Simulation summary

Crystal  Space group  Theory  Remark  Result
Co7Ga3  C2/m  r2SCAN  -  crystal elongation from the Wulff construction 1.02; flatness of the equilibrium crystal habit 1.028; average surface energy γ_avg of the Wulff particle 1.93 J m-2; energy of formation for a particle 5 nanometres in size 0.070 eV/atom; Wulff crystal sphericity 0.93
V6CrGa  Pm-3  r2SCAN  -  crystal elongation from the Wulff construction 1; flatness of the equilibrium crystal habit 1; fraction of the Wulff shape covered by the predominant {hkl} family 47 %; average surface energy γ_avg of the Wulff particle 2.556 J m-2; energy of formation for a particle 5 nanometres in size 0.146 eV/atom; Wulff crystal sphericity 0.98
LiZr3Co8  R3m  r2SCAN  -  crystal elongation from the Wulff construction 1; flatness of the equilibrium crystal habit 1.04; fraction of the Wulff shape covered by the predominant {hkl} family 26 %; average surface energy γ_avg of the Wulff particle 2.20 J m-2; energy of formation for a particle 5 nanometres in size 0.073 eV/atom; Wulff crystal sphericity 0.97
dicopper tin trisulfide  Cc  r2SCAN+rVV10  -  crystal elongation from the Wulff construction 1.05; flatness of the equilibrium crystal habit 1.044; fraction of the Wulff shape covered by the predominant {hkl} family 31 %; average surface energy γ_avg of the Wulff particle 0.54 J m-2; energy of formation for a particle 5 nanometres in size -0.339 eV/atom; Wulff crystal sphericity 0.92
Ba3Dy4O9  R32  r2SCAN  -  crystal elongation from the Wulff construction 1.04; flatness of the equilibrium crystal habit 1; fraction of the Wulff shape covered by the predominant {hkl} family 48 %; average surface energy γ_avg of the Wulff particle 0.96 J m-2; energy of formation for a particle 5 nanometres in size -3.352 eV/atom; Wulff crystal sphericity 0.921
Nb7Re  I4/mmm  r2SCAN  -  crystal elongation from the Wulff construction 1; flatness of the equilibrium crystal habit 1.03; average surface energy γ_avg of the Wulff particle 2.51 J m-2; energy of formation for a particle 5 nanometres in size 0.229 eV/atom; Wulff crystal sphericity 0.95; {001} Wulff area fraction 1.7 %
Mn3Si  Fm-3m  r2SCAN  -  crystal elongation from the Wulff construction 1; flatness of the equilibrium crystal habit 1
Cu3Nb2O8  P-1  r2SCAN  -  crystal elongation from the Wulff construction 1.14; flatness of the equilibrium crystal habit 1.34; fraction of the Wulff shape covered by the predominant {hkl} family 13 %; average surface energy γ_avg of the Wulff particle 0.88 J m-2; energy of formation for a particle 5 nanometres in size -1.800 eV/atom; Wulff crystal sphericity 0.91
YFe5B2  Immm  r2SCAN  -  crystal elongation from the Wulff construction 1; flatness of the equilibrium crystal habit 1.02; fraction of the Wulff shape covered by the predominant {hkl} family 30 %; average surface energy γ_avg of the Wulff particle 2.34 J m-2; energy of formation for a particle 5 nanometres in size -0.001 eV/atom; Wulff crystal sphericity 0.96
NbW4  C2/m  r2SCAN  -  crystal elongation from the Wulff construction 1.01; flatness of the equilibrium crystal habit 1.01; fraction of the Wulff shape covered by the predominant {hkl} family 23.1 %; average surface energy γ_avg of the Wulff particle 3.39 J m-2; energy of formation for a particle 5 nanometres in size 0.388 eV/atom; Wulff crystal sphericity 0.95
TaMo2O6  P42/mnm  r2SCAN  -  crystal elongation from the Wulff construction 1.2; flatness of the equilibrium crystal habit 1; fraction of the Wulff shape covered by the predominant {hkl} family 39 %; average surface energy γ_avg of the Wulff particle 1.39 J m-2; energy of formation for a particle 5 nanometres in size -2.247 eV/atom; Wulff crystal sphericity 0.93
Li2HgSnTe4  I-42m  r2SCAN+rVV10  with most of the surface rearranged  crystal elongation from the Wulff construction 1.09; flatness of the equilibrium crystal habit 1; fraction of the Wulff shape covered by the predominant {hkl} family 84 %; average surface energy γ_avg of the Wulff particle 0.33 J m-2; energy of formation for a particle 5 nanometres in size -0.463 eV/atom; Wulff crystal sphericity 0.89
NiPt4Zn3  I4/mmm  r2SCAN  -  crystal elongation from the Wulff construction 1; flatness of the equilibrium crystal habit 1.11; average surface energy γ_avg of the Wulff particle 1.675 J m-2; energy of formation for a particle 5 nanometres in size -0.316 eV/atom; Wulff crystal sphericity 0.93
Sr2NbO4  I4/mmm  r2SCAN  -  crystal elongation from the Wulff construction 1.04; flatness of the equilibrium crystal habit 1; average surface energy γ_avg of the Wulff particle 0.90 J m-2; energy of formation for a particle 5 nanometres in size -2.935 eV/atom
D022-TiGa3  -  r2SCAN  -  crystal elongation from the Wulff construction 1.09; flatness of the equilibrium crystal habit 1; fraction of the Wulff shape covered by the predominant {hkl} family 35 %; average surface energy γ_avg of the Wulff particle 1.406 J m-2; energy of formation for a particle 5 nanometres in size -0.228 eV/atom; Wulff crystal sphericity 0.96
stannite Cu2HgSiTe4  -  r2SCAN  -  crystal elongation from the Wulff construction 1; flatness of the equilibrium crystal habit 1.22; fraction of the Wulff shape covered by the predominant {hkl} family 40 %; average surface energy γ_avg of the Wulff particle 0.36 J m-2; energy of formation for a particle 5 nanometres in size -0.070 eV/atom; Wulff crystal sphericity 0.93
AgMnF5  C2/c  r2SCAN  -  crystal elongation from the Wulff construction 1.04; flatness of the equilibrium crystal habit 1.06; fraction of the Wulff shape covered by the predominant {hkl} family 29 %; average surface energy γ_avg of the Wulff particle 0.306 J m-2; energy of formation for a particle 5 nanometres in size -2.223 eV/atom
Sc6FeTe2  P-62m  r2SCAN  -  crystal elongation from the Wulff construction 1.46; flatness of the equilibrium crystal habit 1; fraction of the Wulff shape covered by the predominant {hkl} family 62 %; average surface energy γ_avg of the Wulff particle 0.93 J m-2; energy of formation for a particle 5 nanometres in size -0.485 eV/atom; Wulff crystal sphericity 0.91
Ba2HfO4  I4/mmm  r2SCAN  -  crystal elongation from the Wulff construction 1; flatness of the equilibrium crystal habit 1.598; fraction of the Wulff shape covered by the predominant {hkl} family 44 %; average surface energy γ_avg of the Wulff particle 0.85 J m-2; energy of formation for a particle 5 nanometres in size -3.298 eV/atom; Wulff crystal sphericity 0.86
Rb2Al2Sb3  C2/m  r2SCAN+rVV10  -  crystal elongation from the Wulff construction 1.03; flatness of the equilibrium crystal habit 1.28; fraction of the Wulff shape covered by the predominant {hkl} family 32 %; average surface energy γ_avg of the Wulff particle 0.344 J m-2; energy of formation for a particle 5 nanometres in size -0.306 eV/atom; Wulff crystal sphericity 0.92
MgHgSi2As4  I-4  r2SCAN  -  crystal elongation from the Wulff construction 1.03; flatness of the equilibrium crystal habit 1; fraction of the Wulff shape covered by the predominant {hkl} family 49 %; average surface energy γ_avg of the Wulff particle 0.66 J m-2; energy of formation for a particle 5 nanometres in size -0.110 eV/atom; Wulff crystal sphericity 0.94
NaBiO2  C2/c  r2SCAN+rVV10  -  crystal elongation from the Wulff construction 1.32; flatness of the equilibrium crystal habit 1.24; fraction of the Wulff shape covered by the predominant {hkl} family 29 %; average surface energy γ_avg of the Wulff particle 0.47 J m-2; energy of formation for a particle 5 nanometres in size -1.465 eV/atom; Wulff crystal sphericity 0.90
Ti3InO  Cmcm  r2SCAN+rVV10  -  crystal elongation from the Wulff construction 1; flatness of the equilibrium crystal habit 1.028; fraction of the Wulff shape covered by the predominant {hkl} family 26 %; average surface energy γ_avg of the Wulff particle 1.96 J m-2; energy of formation for a particle 5 nanometres in size -1.081 eV/atom; Wulff crystal sphericity 0.95
TbNiGe  Pnma  r2SCAN  -  crystal elongation from the Wulff construction 1.2; flatness of the equilibrium crystal habit 1.11; fraction of the Wulff shape covered by the predominant {hkl} family 42 %; average surface energy γ_avg of the Wulff particle 1.32 J m-2; energy of formation for a particle 5 nanometres in size -0.648 eV/atom; Wulff crystal sphericity 0.92
ZrTiSi2  Pmn21  r2SCAN  -  crystal elongation from the Wulff construction 1.15; flatness of the equilibrium crystal habit 1.03; fraction of the Wulff shape covered by the predominant {hkl} family 35.8 %; average surface energy γ_avg of the Wulff particle 1.78 J m-2; energy of formation for a particle 5 nanometres in size -0.633 eV/atom; Wulff crystal sphericity 0.92
Zr10Ir3Pt3  P-62m  r2SCAN  -  crystal elongation from the Wulff construction 1; flatness of the equilibrium crystal habit 1.19; fraction of the Wulff shape covered by the predominant {hkl} family 24 %; average surface energy γ_avg of the Wulff particle 1.827 J m-2; energy of formation for a particle 5 nanometres in size -0.583 eV/atom; Wulff crystal sphericity 0.97
HfZr3O8  I-42m  r2SCAN  -  crystal elongation from the Wulff construction 1; flatness of the equilibrium crystal habit 1.19; average surface energy γ_avg of the Wulff particle 1.36 J m-2; energy of formation for a particle 5 nanometres in size -3.599 eV/atom; Wulff crystal sphericity 0.92
SrPtIn  Pnma  r2SCAN+rVV10  -  crystal elongation from the Wulff construction 1.03; flatness of the equilibrium crystal habit 1.1; fraction of the Wulff shape covered by the predominant {hkl} family 33 %; average surface energy γ_avg of the Wulff particle 0.943 J m-2; energy of formation for a particle 5 nanometres in size -0.686 eV/atom; Wulff crystal sphericity 0.95
GdTl2  Cmmm  r2SCAN  -  crystal elongation from the Wulff construction 1.1; flatness of the equilibrium crystal habit 1.03; average surface energy γ_avg of the Wulff particle 0.751 J m-2; energy of formation for a particle 5 nanometres in size -0.197 eV/atom; Wulff crystal sphericity 0.93
Tb5CoBi2  Pnma  r2SCAN  -  crystal elongation from the Wulff construction 1.06; flatness of the equilibrium crystal habit 1.127; fraction of the Wulff shape covered by the predominant {hkl} family 18 %; average surface energy γ_avg of the Wulff particle 0.89 J m-2; energy of formation for a particle 5 nanometres in size -0.459 eV/atom; Wulff crystal sphericity 0.95
Zr5BN4  I4/m  r2SCAN  -  crystal elongation from the Wulff construction 1.02; flatness of the equilibrium crystal habit 1; average surface energy γ_avg of the Wulff particle 1.62 J m-2; energy of formation for a particle 5 nanometres in size -1.534 eV/atom; Wulff crystal sphericity 0.82
MgCdSi2As4  I-4  r2SCAN+rVV10  -  crystal elongation from the Wulff construction 1; flatness of the equilibrium crystal habit 1.014; fraction of the Wulff shape covered by the predominant {hkl} family 51 %; average surface energy γ_avg of the Wulff particle 0.85 J m-2; energy of formation for a particle 5 nanometres in size -0.141 eV/atom; Wulff crystal sphericity 0.93